formula  system  theory  remark  electronic free energy relative to its polar form with 10×10¹³ holes per cm² [meV per 10-atom cell]  electronic free energy relative to its polar form with 3×10¹³ holes per cm² [meV per 10-atom cell]  electronic free energy relative to its polar form with 1×10¹³ holes per cm² [meV per 10-atom cell]  electronic free energy relative to its polar form with no carriers [meV per 10-atom cell]  electronic free energy relative to its polar form with 1×10¹³ electrons per cm² [meV per 10-atom cell]  electronic free energy relative to its polar form with 3×10¹³ electrons per cm² [meV per 10-atom cell]
CuInP2S6-type monolayer of CuGaP2Se6 at the transition state of uniform polarization reversal  the polar form is taken with its dipole pointing up, doped by two symmetric gates, carriers at 300 K, atoms held fixed  LDA  not checked against measurements  -60.59  -4.15  13.57  22.49  23.91  22.76